First-principles data

Crystal & Symmetry & System & Theory & Remark & Result \\
\hline
a-Si3N4 slab terminated by NH2 (4.3 nm⁻²) and NH (4.3 nm⁻²) & - & MoCl5 adsorbed on a full inhibitor layer of HCOOH (bound by HCOOH + NH2* → CHO2* + NH3; 4.3 per nm²), 1.16 nm² cell & transition-state theory on rev-vdW-DF2//r²SCAN+rVV10 & not checked against measurements; one patch of a glass that a learned potential made; the slab has a lower form; with estimated vibrations & Arrhenius activation energy of molecular desorption (400 °C) 0.92 eV; log10 of the rate constant of molecular desorption in s⁻¹ (250 °C) 8.8; log10 of the rate constant of molecular desorption in s⁻¹ (400 °C) 10.8; log10 of the rate constant of molecular desorption in s⁻¹ (550 °C) 12.0 \\
the aqueous equilibrium [In(H2O)6]³⁺ + C6H5N3 ⇌ [In(C6H5N3)(H2O)5]³⁺ + H2O & - & ligand, in any protonation state: benzotriazole & PBE0-D3(BJ)/SMD//B3LYP-D4 with 12 explicit outer waters & the same calculation in ωB97M-V/SMD missed its lab check; the method's mean absolute error on like measurements is 2.2 log units & log10 of the binding constant at 25 °C 0.7 \\
hexafluorobutadiene adsorbed on Si(100)-(2×1), with one OH and one H on each dimer, and every OH on the same side of the row & - & coverage 0.85 per nm², intact & HSE06-D3//r²SCAN+rVV10 & not checked against measurements; at best metastable, as a reacted form is lower in r2SCAN+rVV10 & adsorption energy (negative if bound) -0.34 eV \\
CaRh2B2 & Fddd & r2SCAN structure, axes a < b < c & LAK & - & ballistic conductance per area (across the (111) plane) 0.191 ×10¹⁵ S/m² \\
bare Cu(111) surface & - & reaction Hf(NMe2)4 → Hf(NMe2)3* + NMe2* (Hf(NMe2)4 = tetrakis(dimethylamido)hafnium) at a full inhibitor layer of butyl(dimethylamino)dimethylsilane (bound by SiMe2(nBu)(NMe2) → SiC8H20N* + ½ H2; 1.3 per nm²), 1.48 nm² cell, gas at 10 Pa & transition-state theory on r²SCAN+rVV10 & not checked against measurements; an unconfirmed saddle; the inhibitors move aside, over an unknown barrier; with estimated vibrations & log10 of the prefactor of the reaction from the adsorbed state in s⁻¹ (250 °C) 9.9; log10 of the rate constant of the reaction from the adsorbed state in s⁻¹ (250 °C) -1.1 \\
tetragonal zirconium(IV) oxide & - & bismuth substituting for zirconium & HSE06 & - & distance from the Bi atom to its nearest neighbour, O (charge +1) 2.04 Å; displacement of the Bi atom from the lattice site (charge +1) 0.00 Å; distance from the Bi atom to its nearest neighbour, O (charge -1) 2.29 Å; displacement of the Bi atom from the lattice site (charge -1) 0.00 Å \\
amorphous InGaZnO4 & - & O atom (bonded to 1 In, 1 Ga and 1 Zn; 3.32 Å from the defect) at an O vacancy (charge 0; the missing O was bonded to 1 In and 3 Zn; nearest metals Zn at 1.7 Å, Zn at 1.9 Å, In at 2.0 Å, Zn at 2.5 Å and Ga at 3.5 Å) & LAK on r²SCAN geometries & such values missed their lab check; a learned potential made the glass; it may ionize in a larger cell & quadrupole coupling C_Q of ¹⁷O 4.06 MHz \\
TiN (titanium(III) nitride) & Fm-3m, No. 225 & interstitial nickel atom & RPBE on r²SCAN geometries & not checked against measurements & solution energy (against bulk Ni) 5.89 eV \\
the gas-phase reaction SiHMe(OEt)2 + H2O → SiH(OH)(OEt)2 + CH4 & - & - & r²SCAN-D4//PBE0-D3(BJ) & not checked against measurements; the barrier from the reactants' complex may be much higher & activation enthalpy at 298 K (one step, from separated reactants) 144.9 kJ/mol \\
reaction 12/7 Ni2Si(s) + Ni(CH2CHCH2)Cp(g) → 1/7 Ni31Si12(s) + 11/2 C(s) + 5/2 CH4(g) & - & - & rev-vdW-DF2 & this method missed its lab check, putting depositions too far uphill & electronic reaction energy -4.57 eV; reaction free energy with each gas at 1 bar (200 °C) -5.32 eV; reaction free energy with each gas at 1 bar (300 °C) -5.46 eV; reaction free energy with each gas at 1 bar (400 °C) -5.59 eV \\
gas-phase dissociative ionization e⁻ + BMeF → BF⁺ + CH3 + 2 e⁻ & - & - & r²SCAN-D4//ωB97X-D3(BJ) & not checked against measurements & thermochemical threshold energy at 0 K 13.05 eV \\
a-In-Zn-O (cation ratio In:Zn = 5:1) & - & O atom (bonded to 4 In at 2.07 to 2.20 Å), defect-free, quenched sample 1 & r2SCAN & such values missed their lab check; a learned potential made the glass & quadrupole coupling C_Q of ¹⁷O -2.94 MHz; field-gradient asymmetry η 0.62 \\